First-principles data

At the rev-vdW-DF2 level, the band of the Ti-Cl stretch of Cl bonded to Ti (one mode per cell) at the reacting site after the step TiCl4 → TiCl3* + Cl* on ruthenium(0001) carrying a quarter monolayer of oxygen in hcp hollows, (2×2) (cell area 1.0 nm²) (remark: the product may have lower forms) shows a mean length of the stretching bonds of 2.219 Å.
At the r2SCAN with half a core hole level, an O atom (neighbours Ga at 1.80 Å (which has 4 O), Ga at 1.82 Å (4 O), In at 2.20 Å (6 O); 2.54 Å from the defect) at an O vacancy (charge +2; the missing O was bonded to 1 In and 2 Ga; nearest metals Ga at 2.6 Å, In at 2.7 Å, In at 2.9 Å, Ga at 2.9 Å and Ga at 3.5 Å) in amorphous oxide of In and Ga in the atomic ratio 2:1 (spectral broadening 1 eV, measured ZnO peak used as the energy calibration standard) (remark: not checked against measurements; a learned potential made the glass; includes a lasting rearrangement of the glass) shows a peak cross-section of the O K-edge absorption (1st of 3 peaks) of 0.93 Mb, a peak cross-section of the O K-edge absorption (2nd of 3 peaks) of 0.98 Mb and a peak cross-section of the O K-edge absorption (3rd of 3 peaks) of 1.15 Mb.
According to RPBE, diffusion of the pair of substitutional Cu and a vacancy on Ni sites along the Σ3 (112)[1-10] symmetric tilt grain boundary in CsCl-type NiAl (remark: not checked against measurements; may depend on the cell's width) has a segregation energy from the same defect in bulk NiAl (negative if bound) of -0.15 eV.
According to ωB97X-D3(BJ), gaseous GeMe3(dmp)⁺ (doublet, rearranged, cation of: (3-dimethylaminopropyl)trimethylgermane) has a Hirshfeld charge on the Ge atom of 0.48 e and a Hirshfeld spin population on the Ge atom of 0.00.
At the HSE06//r2SCAN+rVV10 level, the removal of one surface atom as GeCl(g) on Ge(111) surface with each top-layer Ge bonded to one Cl, after 1.6 O/nm² are adsorbed (1.25 nm² surface cell) (remark: not checked against measurements; a rebuilt layer, which a real surface needn't reach; an upper bound) shows a removal energy (at the easiest site found, with any ligands taken from the surface) of 3.47 eV.
According to RPBE//r2SCAN+rVV10, the ligand transfer O* + WOF4 → O-WOF3* + F*, which hands F to a top Si atom (originally bonded to 4 O) on amorphous SiO2 with 1.4 free OH per nm² (1.45 nm² cell) (remark: not checked against measurements; a higher saddle may lie on the way; one patch of a glass that a learned potential made; the site is in a strained three-membered ring; the surface is metastable, as it has a lower form) has an activation barrier (from the adsorbed state) of 0.49 eV, a transition-state energy (relative to the separated reactants) of 0.81 eV, a reverse barrier of 1.87 eV and an overall barrier (largest rise from any state to a later one) of 0.81 eV.
At the hybrid DFT (HSE06) level, the iron-calcium pair (Fe_Ga–Ca_Ga) in monoclinic Ga2O3 (lowest-energy configuration for each charge state) (remark: not checked against measurements) shows a relaxation volume (charge +1, Fermi level at the valence band top) of 8.4 Å³ and a relaxation volume (charge +1, Fermi level at the conduction band bottom) of 15.8 Å³.
According to ωB97M-V/SMD//B3LYP-D4, the acid hydrolysis of the Ge-H bond of GeH2(SiH3)-H (a cluster model of SiGe) with H3O⁺ in aqueous solution (explicit solvation by 3 extra waters, 1 molar etchant, direct channel, not via an adduct) (remark: this method missed its lab check; ωB97M-V's barriers for Ge and SiGe are far above those from measured etch rates) has a Gibbs energy barrier at 25 °C (largest rise from the reactants or any minimum reached first) of 147.9 kJ/mol, a log10 of the Eyring rate per bond in s⁻¹ (25 °C, 1 mol/L of etchant) of -13.1 and a log10 of the second-order Eyring rate constant per bond in L mol⁻¹ s⁻¹ (25 °C, dilute limit) of -13.1.
According to HSE06 ΔSCF on r2SCAN+rVV10 geometries, an O atom (in C4H10AlO; bonded to C and Al, and to Al of the surface) of the adsorbed product of the step O-H* + AlMe2(OiPr) → O-AlMe(OiPr)* + CH4 on chlorinated α-Al2O3(0001) (5.1 terminal Cl/nm², 5.1 bridging OH/nm²) (surface coverage 0.73 nm⁻²) (remark: its lab check passed, but had no case like this; the product may have lower forms) has a core-level O 1s binding energy (from the vacuum level of the adsorbate-free surface, calibrated to one measured line) of 538.66 eV and a core-level O 1s binding-energy shift (relative to the substrate's own line) of 0.58 eV.
At the optB88-vdW//rev-vdW-DF2 level, Al(N(CH3)2)3 adsorbed on Al-terminated θ-CuAl2(001) precovered with 6.6 I per nm² (surface cell area 1.83 nm²) (remark: the same calculation in rev-vdW-DF2 missed its lab check on clean surfaces; it binds differently on the clean surface) shows a change in adsorption energy from the clean surface (positive if weaker) of 1.82 eV.
At the r2SCAN+rVV10 level, the reaction H2O(g) → OH* + H* (dissociative adsorption; OH goes to the In atom and H to the P atom) at two bonded surface atoms (bare In and bare P) on clean (2×2)-reconstructed InP(111)A surface (1.80 nm² surface cell) shows a length of the new O-In bond in the product of 2.03 Å and a length of the new H-P bond in the product of 1.42 Å.
According to HSE06 on r2SCAN geometries, an O atom (bonded to 1 In, 2 Ga and 1 Zn; 3.34 Å from the defect) at two interstitial H from a split H2 (charge 0; as one H on metal and a hydroxyl; the metals nearest to either H are Zn at 1.7 Å, Zn at 1.8 Å, Zn at 2.2 Å, In at 2.6 Å and In at 2.8 Å) in amorphous In-Ga-Zn oxide (In:Ga:Zn = 2:1:3) (remark: such values missed their lab check; a learned potential made the glass) has a quadrupole coupling C_Q of ¹⁷O of 3.58 MHz.